Calculated properties

Formula	System	Theory	Remark	Stiffness tensor element c44 [GPa]	Stiffness tensor element c55 [GPa]	Stiffness tensor element c66 [GPa]
cerium-doped HfO2 in the polar Pca2_1 phase, Ce on 6.25% of cation sites	(001) layer strained biaxially by 0%, random alloy modelled by a single Hf30Ce2O64 SQS, no domain walls, long axis as 1 and polarization direction as 3, fluorite taken as the nonpolar reference	r²SCAN	not checked against measurements	94	87	128
polar orthorhombic (Pca21) HfO2 with Sm on 18.8% of the cation sites and compensating vacancies on 4.69% of the O sites	fully relaxed, one Hf26Sm6O61 special quasirandom structure (SQS), single-domain, x_1 along the long axis and x_3 along P, with P referenced to fluorite	r²SCAN	not checked against measurements; the polar phase is strongly distorted	77	63	77
polar Pca2₁ phase of HfO2 doped with N on 6.25% of anion sites and compensated by vacancies on 3.12% of O sites	fully relaxed Hf32O58N4 supercell, single-domain, x_1 along the long axis and x_3 along P, with P referenced to fluorite	HSE	not checked against measurements	84	79	110
polar orthorhombic (Pca21) Hf0.5Zr0.5O2 with Al on 6.25% of the cation sites, Si on 3.12% of the cation sites and compensating vacancies on 1.56% of the O sites	stress-free, one quasi-random Zr15Hf14Al2SiO63 cell, single domain, axis 1 the long one and 3 along the polarization as counted from fluorite	DFT-LDA	not checked against measurements	74	38	90
polar orthorhombic HfO2 (S.G. 29, Pca21), 3.12% O site vacancies, uncompensated	fully relaxed Hf32O62 supercell, single-domain, x_1 along the long axis and x_3 along P, with P referenced to fluorite	HSE	not checked against measurements	99	92	136
polar orthorhombic (Pca21) HfO2 with Ba on 3.12% of the cation sites and compensating vacancies on 1.56% of the O sites	(001) film at 0% biaxial strain, one quasi-random Hf31BaO63 cell, single domain, axis 1 the long one and 3 along the polarization as counted from fluorite	r²SCAN+rVV10	not checked against measurements	95	92	127
polar orthorhombic (Pca21) HfO2 with Ca on 3.12% of the cation sites and compensating vacancies on 1.56% of the O sites	fully relaxed, one Hf31CaO63 special quasirandom structure (SQS), single-domain, x_1 along the long axis and x_3 along P, with P referenced to fluorite	HSE	not checked against measurements	93	83	123
polar orthorhombic (Pca21) Hf0.5Zr0.5O2 with Ce on 12.5% of the cation sites	(111) film at -2% biaxial strain, one quasi-random Hf14Zr14Ce4O64 cell, single domain, axis 1 the long one and 3 along the polarization as counted from fluorite	r²SCAN	not checked against measurements	83	82	119
polar orthorhombic (Pca21) ZrO2 with Si on 12.5% of the cation sites, with the dopants filling adjacent cation planes in turn, normal to the polar phase's a axis	stress-free, Zr28Si4O64 cell, single domain, axis 1 the long one and 3 along the polarization as counted from fluorite	GGA-PBEsol	not checked against measurements	76	62	101
Hf0.5Zr0.5O2 (polar orthorhombic, No. 29) doped with Gd and Ta on 6.25% and 6.25% of the cation sites respectively	fully relaxed, one Hf14Zr14Gd2Ta2O64 special quasirandom structure (SQS), single-domain, x_1 along the long axis and x_3 along P, with P referenced to fluorite	DFT-LDA	not checked against measurements	88	93	133
polar orthorhombic (Pca21) ZrO2 with La on 6.25% of the cation sites and Ta on 6.25% of the cation sites	(001) film at 0% biaxial strain, one quasi-random Zr28La2Ta2O64 cell, single domain, axis 1 the long one and 3 along the polarization as counted from fluorite	r²SCAN	not checked against measurements	81	73	110
tin-doped Hf0.5Zr0.5O2 in the polar Pca2_1 phase, Sn on 6.25% of cation sites	(111) layer strained biaxially by 0%, random alloy modelled by a single Hf15Zr15Sn2O64 SQS, no domain walls, long axis as 1 and polarization direction as 3, fluorite taken as the nonpolar reference	r²SCAN	not checked against measurements	90	79	124
germanium-doped Hf0.5Zr0.5O2 in the polar Pca2_1 phase, Ge on 6.25% of cation sites	(111) layer strained biaxially by -1%, random alloy modelled by a single Hf15Zr15Ge2O64 SQS, no domain walls, long axis as 1 and polarization direction as 3, fluorite taken as the nonpolar reference	GGA-PBEsol	not checked against measurements	81	72	113
Nb/N co-substituted polar orthorhombic Hf0.5Zr0.5O2, Nb at 12.5% of the cation sublattice and N at 6.25% of the anion sublattice	fully relaxed, one Hf14Zr14Nb4O60N4 special quasirandom structure (SQS), single-domain, x_1 along the long axis and x_3 along P, with P referenced to fluorite	DFT-LDA	not checked against measurements	90	96	135
polar Pca2₁ phase of ZrO2 with 6.25 cat.% Y and compensating vacancies on 1.56% of O sites, the Y filling adjacent cation planes perpendicular to b in turn	fully relaxed Zr30Y2O63 supercell, single-domain, x_1 along the long axis and x_3 along P, with P referenced to fluorite	r²SCAN	not checked against measurements	80	70	107
HfO2 in space group Pca2₁ (No. 29)	monodomain (011) film at a biaxial strain of +1%, Voigt axes set with 1 on the long axis and 3 on the polarization vector counted from the fluorite structure	r²SCAN+rVV10	not checked against measurements	98	92	136
polar orthorhombic (Pca21) HfO2 with Co on 6.25% of the cation sites and compensating vacancies on 3.12% of the O sites	fully relaxed, one Hf30Co2O62 special quasirandom structure (SQS), single-domain, x_1 along the long axis and x_3 along P, with P referenced to fluorite	r²SCAN+rVV10	not checked against measurements	85	81	118
polar orthorhombic (Pca21) ZrO2 with Sn on 3.12% of the cation sites and uncompensated vacancies on 1.56% of the O sites	stress-free, one quasi-random Zr31SnO63 cell, single domain, axis 1 the long one and 3 along the polarization as counted from fluorite	DFT-LDA	not checked against measurements	82	88	119
polar orthorhombic (Pca21) HfO2 with Sr on 3.12% of the cation sites and compensating vacancies on 1.56% of the O sites	(001) layer strained biaxially by -3%, random alloy modelled by a single Hf31SrO63 SQS, no domain walls, long axis as 1 and polarization direction as 3, fluorite taken as the nonpolar reference	DFT-LDA	not checked against measurements	97	106	149
ferroelectric orthorhombic phase of HfO2 with 25% Zr on cation sites, the dopants filling neighbouring cation layers perpendicular to [010] one after another	fully relaxed Hf24Zr8O64 supercell, single-domain, x_1 along the long axis and x_3 along P, with P referenced to fluorite	r²SCAN	not checked against measurements	94	92	134
polar orthorhombic (Pca21) ZrO2 with La on 6.25% of the cation sites and compensating vacancies on 1.56% of the O sites, with the dopants filling adjacent cation planes in turn, normal to the polar phase's b axis	stress-free, Zr30La2O63 cell, single domain, axis 1 the long one and 3 along the polarization as counted from fluorite	DFT-LDA	not checked against measurements	82	79	110
ZrO2 (polar orthorhombic, No. 29) doped with Ga and Nb on 3.12% and 3.12% of the cation sites respectively	fully relaxed, one Zr30GaNbO64 special quasirandom structure (SQS), single-domain, x_1 along the long axis and x_3 along P, with P referenced to fluorite	r²SCAN	not checked against measurements	81	76	112
polar orthorhombic (Pca21) ZrO2 with Y on 6.25% of the cation sites, compensating vacancies on 1.56% of the O sites and uncompensated vacancies on 1.56% of the O sites	stress-free, one quasi-random Zr30Y2O62 cell, single domain, axis 1 the long one and 3 along the polarization as counted from fluorite	HSE	not checked against measurements	81	69	103
polar orthorhombic (Pca21) HfO2 with Mg on 3.12% of the cation sites and compensating vacancies on 1.56% of the O sites	(001) layer strained biaxially by +1%, random alloy modelled by a single Hf31MgO63 SQS, no domain walls, long axis as 1 and polarization direction as 3, fluorite taken as the nonpolar reference	GGA-PBEsol	not checked against measurements	83	76	113